Calculated properties

| compound | symmetry | method | result |
|---|---|---|---|
| MgCr2Sb2(PO4)4 | No. 2 | r2SCAN+U | electron occupation of the 3d subshell per chromium atom 4.4; occupied Cr 3d band center relative to the valence band maximum -1.20 eV; electron occupation of the 5s subshell per antimony atom 1.7; occupied Sb 5s band center relative to the valence band maximum -7.51 eV; electron occupation of the 5p subshell per antimony atom 1.4; occupied Sb 5p band center relative to the valence band maximum -6.03 eV |
| intermetallic Au7Zn | No. 225 | r²SCAN | electron occupation of the 5d subshell per gold atom 9.8; DOS-weighted average of E − E_F over occupied Au 5d states -4.51 eV; electron occupation of the 3d subshell per zinc atom 10; DOS-weighted average of E − E_F over occupied Zn 3d states -7.73 eV |
| intermetallic Na3Sr7Pt2 | No. 65 | r²SCAN | electron occupation of the 5d subshell per platinum atom 9.6; DOS-weighted average of E − E_F over occupied Pt 5d states -3.12 eV |
| Y4SiCBi | No. 63 | r²SCAN | electron occupation of the 4d subshell per yttrium atom 2.0; electron occupation of the 3p subshell per silicon atom 3.4; DOS-weighted average of E − E_F over occupied Si 3p states -2.14 eV; electron occupation of the 2p subshell per carbon atom 3.3; DOS-weighted average of E − E_F over occupied C 2p states -2.75 eV; electron occupation of the 6s subshell per bismuth atom 1.6 |
| magnesium vanadium boride (MgVB4) | No. 71 | r²SCAN | electron occupation of the 3d subshell per vanadium atom 3.8; DOS-weighted average of E − E_F over occupied V 3d states -2.37 eV; electron occupation of the 2p subshell per boron atom 2.8; DOS-weighted average of E − E_F over occupied B 2p states -4.59 eV |
| potassium cerium titanium sulfide (K3Ce2TiS6) | No. 12 | r2SCAN+rVV10 | electron occupation of the 3p subshell per potassium atom 6.0; occupied K 3p band center relative to the valence band maximum -14.70 eV; electron occupation of the 5d subshell per cerium atom 1.8; electron occupation of the 4f subshell per cerium atom 1.2; occupied Ce 4f band center relative to the valence band maximum -0.33 eV; electron occupation of the 3d subshell per titanium atom 2.5 |
| intermetallic La2CoGa10 | No. 139 | r²SCAN | electron occupation of the 5d subshell per lanthanum atom 2.1; DOS-weighted average of E − E_F over occupied La 5d states -2.68 eV; electron occupation of the 4f subshell per lanthanum atom 0.2; DOS-weighted average of E − E_F over occupied La 4f states -1.38 eV; electron occupation of the 3d subshell per cobalt atom 8.0; DOS-weighted average of E − E_F over occupied Co 3d states -1.23 eV |
| LaRh5Si2 | Immm | r²SCAN | electron occupation of the 5d subshell per lanthanum atom 2.0; DOS-weighted average of E − E_F over occupied La 5d states -2.67 eV; electron occupation of the 4f subshell per lanthanum atom 0.2; DOS-weighted average of E − E_F over occupied La 4f states -1.74 eV; electron occupation of the 4d subshell per rhodium atom 8.3; DOS-weighted average of E − E_F over occupied Rh 4d states -2.58 eV |
| cesium thallium scandium fluoride (Cs2TlScF6) | No. 225 | r²SCAN | electron occupation of the 3d subshell per scandium atom 1.1; occupied Sc 3d band center relative to the valence band maximum -3.27 eV; electron occupation of the 2p subshell per fluorine atom 5.7; occupied F 2p band center relative to the valence band maximum -2.63 eV |
| ordered SrTe0.8Se0.2 | No. 139 | r2SCAN+rVV10 | electron occupation of the 5s subshell per tellurium atom 1.8; occupied Te 5s band center relative to the valence band maximum -9.74 eV; electron occupation of the 5p subshell per tellurium atom 5.4; occupied Te 5p band center relative to the valence band maximum -1.31 eV; electron occupation of the 4p subshell per selenium atom 5.4; occupied Se 4p band center relative to the valence band maximum -1.48 eV |
| La3Cr2CmV2O12 | No. 25 | r2SCAN+U | per-atom curium 6d orbital population (occupied states) 1.1; centroid of the occupied Cm 6d PDOS (VBM set to zero) -4.92 eV; per-atom curium 5f orbital population (occupied states) 7.1; centroid of the occupied Cm 5f PDOS (VBM set to zero) -3.06 eV; electron occupation of the 3d subshell per vanadium atom 3.1; occupied V 3d band center relative to the valence band maximum -2.67 eV |
| Pb(SH)2 | No. 6 | r²SCAN | electron occupation of the 6s subshell per lead atom 1.9; occupied Pb 6s band center relative to the valence band maximum -6.89 eV; electron occupation of the 6p subshell per lead atom 1.5; electron occupation of the 1s subshell per hydrogen atom 0.5; occupied H 1s band center relative to the valence band maximum -4.78 eV; electron occupation of the 3p subshell per sulfur atom 4.6 |